Calculated properties

Formula & Space group & Method & Result \\
\hline
Nb$_{3}$F$_{7}$ & I4/mmm, no. 139 & r2SCAN+rVV10 & theoretical density 4.97 g/cm^3; energy above the convex hull of competing phases 61 meV/atom; cohesive energy E$_{c}$ 5.57 eV/atom \\
PbBi$_{22}$TcAs$_{8}$Se$_{24}$ & P1, no. 1 & r2SCAN+rVV10 & largest local moment 1.96 μB; saturation magnetic polarisation J$_{s}$ 0.00 T; min(E$_{non}$-FM) − E$_{FM}$ -2.3 meV per magnetic atom \\
Rb$_{3}$Ta$_{3}$W$_{13}$S$_{32}$ & P-6, no. 174 & r2SCAN+rVV10 & theoretical density 5.77 g/cm^3; energy above the convex hull of competing phases 3 meV/atom; cohesive energy E$_{c}$ 5.67 eV/atom \\
YIr(CN)$_{4}$ & I4/m, no. 87 & DFT (r2SCAN) & shear elastic modulus 18 GPa; Young modulus 38 GPa \\